* [In(NO3)(H2O)5]2+ cation in aqueous media, octahedral, singlet, ligand bound by 1 O; ligand, in any protonation state: nitrate: B3LYP-D4/C-PCM with 12 explicit outer waters mean bond length from In to the ligand's O 2.214 Å, mean bond length from In to water 2.203 Å, number of hydrogen bonds donated to the outer waters 10, number of hydrogen bonds accepted from the outer waters 2